Computed values

Task: estimate the PBE+D3(BJ) result for a sheet of tantalum(IV) telluride (TaTe2) (P6_3/mmc) (layer number N = 1).
Answer: mean density of states in a window of roughly ±0.2 eV centred on EF 1.009 states/eV per atom

Q: What does PBEsol give for a neutral S interstitial in NaBiS2 (R-3m) (28-atom cell, from the pure elements)?
A: The E_f is 1.32 eV.

Task: estimate the AM05 result for Ge2Si3 (Cm) (remark: doubtful: it includes the strain energy of another functional's geometry).
Answer: heat of formation 0.01 eV/atom

Q: What does PBEsol give for scheelite-type zirconium orthogermanate?
A: The static εr is 18.7.

Task: estimate the r2SCAN result for ZrTiN2 (R-3m).
Answer: mean density of states in a window of roughly ±0.4 eV centred on EF 0.386 states/eV per atom

Task: estimate the HSE06@PBE result for the Ga4AlAs5(100) surface (Imm2) (8.1 Å slab).
Answer: computed electronic band gap 1.64 eV
As measured, Al0.2Ga0.8As (alloy, F-43m) has a band gap of 1.7 eV (film, host layers of quantum well solar cell).

Q: What does optB88-vdW give for the (100) surface of ZrO2 (Pca21) (13.1 Å film)?
A: The CBM depth below vacuum is 3.75 eV.
In experiments on ZrO2 (phase not stated), the electron affinity is 2.07 eV.

Q: What does LDA give for AgCuAl2 (Pmmm)?
A: The mean density of states in a window of roughly ±0.2 eV centred on EF is 0.286 states/eV per atom and the Fermi velocity averaged over the Fermi surface is 10.60 10⁵ m/s.